At the r²SCAN level, the MgHfCuZn (110) surface [F-43m, cubic] (4.5 Å slab) shows a surface energy of 1.4 J/m2.
At the SevenNet-l3i5 (machine-learned potential) level, the CaCuBi (100) surface [P4/nmm, tetragonal] (11.3 Å slab) shows a surface energy of 0.5 J/m2.